First-principles data

KNaTa2Se6 (potassium sodium tantalum selenide) [P4/mmm, no. 123] by SevenNet-l3i5 (machine-learned potential) -> heat of formation -0.70 eV per atom
CuPt-ordered InAs0.5Sb0.5, biaxially strained by -1% in the (10-10) plane by GGA-PBE (remark: doubtful) -> density of electronic states g(E) within roughly 0.2 eV on either side of the Fermi level 0.028 states/eV per atom
Cs4ClBr3 [Cmmm] by GGA-PBE -> calculated energy gap 4.34 eV
Ni2MnGa [Fm-3m], +1.5% uniaxial strain along [111] by GGA-PBEsol -> volume 11.8 A^3/atom
intermetallic CoAl3 [P4/mmm, no. 123], biaxially strained by +2.4% in the (001) plane by DFT-LDA (remark: without LO-TO splitting) -> highest Γ-point phonon frequency 320 cm^-1
GeSi3C3Sn [Cm, no. 8], uniaxial [100] strain of +3% by B3LYP -> calculated energy gap 1.34 eV
CaAl2HfO6 (calcium aluminum hafnium oxide) [Imm2, no. 44], uniaxial [100] strain of +2.4% by GGA-PBEsol -> maximum first-shell Hf–neighbour separation r_max 2.095 Å, average strain perpendicular to the loading direction -0.457 %
MgZn3O4 [Pmc21], Pmc21 order with 42% unlike pairs by rigid-ion Morse (force field) -> volume 11.7 A^3/atom
CuPt-ordered In2PAs [R3m] by GGA-PBEsol -> lowest optical-branch frequency at the BZ center (negative for an imaginary mode) 45.51 cm^-1
ordered Ge1.5Si1.5N4 [C2, no. 5], uniaxial [001] strain of +2.4% by DFT-LDA -> strain-induced change in total energy 3.699 meV/atom, uniaxial stress (tension positive) 4.883 GPa
PbZnS2 (lead zinc sulfide) [R-3m, no. 166] by SevenNet-l3i5 (machine-learned potential) -> volume 21.4 A^3/atom
cadmium metastannate [C2/m, no. 12] by GGA-PBEsol -> average electron effective mass 0.20 m_0
TiBiFe2O6 (titanium bismuth iron oxide) [R3, no. 146], uniaxial [0001] strain of -2.4% by GGA-PBEsol -> density of electronic states g(E) within roughly 0.2 eV on either side of the Fermi level 0.764 states/eV per atom, largest atomic spin magnetic moment 3.511 μB, strain-induced change in total energy 2.368 meV/atom, uniaxial stress (tension positive) -2.600 GPa
PbBrI [P3m1, no. 156], biaxially strained by +1.6% in the (0001) plane by r2SCANh -> calculated min. direct gap 3.267 eV
Ti6NbN7 (titanium niobium nitride) [R-3m, no. 166], uniaxial [0001] strain of -2.25% by GGA-PBE -> average strain perpendicular to the loading direction 0.657 %
ordered Si0.5Ge0.5 [P3m1, no. 156], under 4 GPa pressure by GGA-PBE -> calculated energy gap 0.27 eV [experiment: Si0.5Ge0.5 (alloy, amorphous): optical gap 1.45 eV (film, hydrogenated a-Si,Ge:H, about 50 at.% Ge, glow discharge, Tauc plot)]